Relaxed structures from a DFT study of a neutral Sb atom on Si's site in clean Si(001)-2×1, with its top layer of As

They can include metastable forms and reference structures, such as a clean host or a free molecule. Learned potentials proposed many of the starting structures, and made any amorphous part.

A slab (As16H32SbSi207), relaxed in r2SCAN+rVV10 with the first 64 atoms held:
256
Lattice="15.3748 0 0 0 15.3748 0 0 0 32.5" pbc="T T F"
H 1.133 1.922 6
H 2.711 1.922 6
H 4.977 1.922 6
H 6.554 1.922 6
H 8.82 1.922 6
H 10.398 1.922 6
H 12.664 1.922 6
H 14.242 1.922 6
H 1.133 5.766 6
H 2.711 5.766 6
H 4.977 5.766 6
H 6.554 5.766 6
H 8.82 5.766 6
H 10.398 5.766 6
H 12.664 5.766 6
H 14.242 5.766 6
H 1.133 9.609 6
H 2.711 9.609 6
H 4.977 9.609 6
H 6.554 9.609 6
H 8.82 9.609 6
H 10.398 9.609 6
H 12.664 9.609 6
H 14.242 9.609 6
H 1.133 13.453 6
H 2.711 13.453 6
H 4.977 13.453 6
H 6.554 13.453 6
H 8.82 13.453 6
H 10.398 13.453 6
H 12.664 13.453 6
H 14.242 13.453 6
Si 0 1.922 6.968
Si 3.844 1.922 6.968
Si 7.687 1.922 6.968
Si 11.531 1.922 6.968
Si 0 5.766 6.968
Si 3.844 5.766 6.968
Si 7.687 5.766 6.968
Si 11.531 5.766 6.968
Si 0 9.609 6.968
Si 3.844 9.609 6.968
Si 7.687 9.609 6.968
Si 11.531 9.609 6.968
Si 0 13.453 6.968
Si 3.844 13.453 6.968
Si 7.687 13.453 6.968
Si 11.531 13.453 6.968
Si 0 0 8.327
Si 3.844 0 8.327
Si 7.687 0 8.327
Si 11.531 0 8.327
Si 0 3.844 8.327
Si 3.844 3.844 8.327
Si 7.687 3.844 8.327
Si 11.531 3.844 8.327
Si 0 7.687 8.327
Si 3.844 7.687 8.327
Si 7.687 7.687 8.327
Si 11.531 7.687 8.327
Si 0 11.531 8.327
Si 3.844 11.531 8.327
Si 7.687 11.531 8.327
Si 11.531 11.531 8.327
Si 1.922 0 9.682
Si 5.765 0.001 9.689
Si 9.61 -0.001 9.682
Si 13.453 0 9.69
Si 1.922 3.842 9.684
Si 5.761 3.828 9.681
Si 9.614 3.827 9.673
Si 13.453 3.841 9.691
Si 1.922 7.688 9.685
Si 5.767 7.688 9.687
Si 9.608 7.687 9.679
Si 13.453 7.687 9.693
Si 1.921 11.534 9.684
Si 5.761 11.548 9.68
Si 9.614 11.547 9.674
Si 13.453 11.532 9.692
Si 1.921 1.921 11.042
Si 9.613 1.916 11.047
Si 1.918 5.765 11.041
Si 5.734 5.753 11.032
Si 9.644 5.752 11.016
Si 1.917 9.611 11.041
Si 5.731 9.624 11.03
Si 9.641 9.622 11.018
Si 1.92 13.455 11.042
Si 9.612 13.458 11.046
Si 5.763 1.917 11.06
Si 13.455 1.92 11.057
Si 13.458 5.764 11.056
Si 13.456 9.609 11.056
Si 5.762 13.459 11.06
Si 13.455 13.454 11.057
Si 7.698 5.605 12.303
Si 7.692 9.772 12.303
Si 0.009 1.921 12.413
Si 3.833 1.918 12.412
Si 7.696 1.903 12.41
Si 11.527 1.916 12.413
Si 0.01 5.764 12.415
Si 3.826 5.756 12.417
Si 11.532 5.755 12.417
Si 0.007 9.612 12.415
Si 3.826 9.619 12.417
Si 11.531 9.616 12.418
Si 0.009 13.454 12.412
Si 3.831 13.457 12.412
Si 7.696 13.473 12.409
Si 11.526 13.455 12.412
Si 0.013 0 13.775
Si 3.827 0 13.777
Si 7.701 0.001 13.786
Si 0.016 3.842 13.774
Si 3.824 3.836 13.777
Si 7.704 3.8 13.793
Si 11.527 3.835 13.778
Si 0.014 7.688 13.772
Si 3.784 7.688 13.763
Sb 7.704 7.689 13.786
Si 11.561 7.685 13.766
Si 0.014 11.534 13.774
Si 3.823 11.539 13.777
Si 11.525 11.537 13.777
Si 7.701 11.577 13.793
Si 11.52 15.373 13.777
Si 5.761 0.001 15.111
Si 13.454 -0.001 15.111
Si 5.758 3.836 15.11
Si 13.46 3.84 15.113
Si 13.472 7.687 15.121
Si 5.756 11.539 15.111
Si 13.459 11.533 15.113
Si 1.92 0 15.168
Si 1.919 3.842 15.17
Si 9.622 3.836 15.17
Si 1.903 7.687 15.179
Si 5.599 7.69 15.234
Si 1.917 11.535 15.171
Si 9.62 11.538 15.169
Si 9.613 15.373 15.169
Si 9.778 7.684 15.295
Si 1.921 1.92 16.544
Si 5.764 1.919 16.465
Si 9.614 1.917 16.548
Si 13.456 1.919 16.462
Si 5.752 5.731 16.498
Si 1.92 5.761 16.546
Si 13.458 5.76 16.464
Si 1.919 9.614 16.546
Si 5.751 9.646 16.499
Si 13.457 9.614 16.463
Si 1.92 13.456 16.544
Si 5.763 13.457 16.467
Si 9.612 13.456 16.548
Si 13.455 13.454 16.462
Si 9.628 5.728 16.583
Si 9.627 9.643 16.582
Si 3.885 1.922 17.866
Si 7.646 1.92 17.863
Si 11.58 1.92 17.866
Si 15.333 1.919 17.865
Si 3.87 5.756 17.887
Si 7.646 5.764 17.877
Si 11.597 5.754 17.887
Si 15.333 5.761 17.869
Si 3.869 9.622 17.887
Si 7.645 9.608 17.876
Si 11.595 9.621 17.886
Si 15.332 9.611 17.868
Si 3.883 13.456 17.866
Si 7.644 13.452 17.863
Si 11.579 13.454 17.866
Si 15.331 13.453 17.865
Si 3.908 0.002 19.227
Si 7.627 -0.001 19.226
Si 11.599 0 19.228
Si 15.314 -0.001 19.227
Si 3.899 3.834 19.241
Si 7.625 3.836 19.231
Si 11.603 3.832 19.241
Si 15.311 3.838 19.229
Si 3.907 7.689 19.232
Si 7.627 7.686 19.235
Si 11.601 7.688 19.232
Si 15.314 7.686 19.226
Si 3.898 11.544 19.241
Si 7.623 11.535 19.23
Si 11.601 11.543 19.241
Si 15.31 11.533 19.229
Si 1.923 0 20.458
Si 9.613 -0.001 20.454
Si 1.915 3.838 20.467
Si 9.611 3.841 20.459
Si 1.921 7.687 20.46
Si 9.615 7.687 20.46
Si 1.914 11.536 20.467
Si 9.609 11.533 20.459
Si 5.768 0 20.711
Si 13.457 -0.001 20.715
Si 5.765 3.841 20.716
Si 13.459 3.837 20.723
Si 5.766 7.688 20.717
Si 13.46 7.687 20.718
Si 5.764 11.533 20.716
Si 13.458 11.535 20.723
Si 1.919 1.917 21.769
Si 9.611 1.919 21.762
Si 1.922 5.765 21.764
Si 9.612 5.764 21.762
Si 1.921 9.61 21.764
Si 9.61 9.61 21.762
Si 1.919 13.458 21.768
Si 9.61 13.455 21.762
Si 5.767 1.919 22.125
Si 13.457 1.917 22.131
Si 5.767 5.764 22.125
Si 13.457 5.764 22.127
Si 5.766 9.61 22.125
Si 13.456 9.609 22.127
Si 5.767 13.455 22.125
Si 13.457 13.456 22.131
Si 0.177 1.918 23.298
Si 3.67 1.919 23.289
Si 7.864 1.921 23.287
Si 11.357 1.919 23.288
Si 0.178 5.766 23.291
Si 3.67 5.764 23.287
Si 7.865 5.765 23.286
Si 11.359 5.764 23.286
Si 0.177 9.61 23.292
Si 3.669 9.609 23.288
Si 7.863 9.61 23.286
Si 11.357 9.608 23.287
Si 0.177 13.458 23.298
Si 3.67 13.454 23.288
Si 7.864 13.456 23.288
Si 11.357 13.453 23.287
As 0.652 0 24.729
As 3.202 -0.001 24.718
As 8.335 0 24.717
As 0.651 3.845 24.718
As 3.201 3.843 24.715
As 8.337 3.844 24.712
As 10.887 3.843 24.713
As 0.65 7.688 24.718
As 3.199 7.686 24.713
As 8.335 7.687 24.714
As 10.884 7.686 24.711
As 0.651 11.532 24.718
As 3.201 11.531 24.716
As 8.336 11.533 24.712
As 10.885 11.531 24.713
As 10.883 15.373 24.715
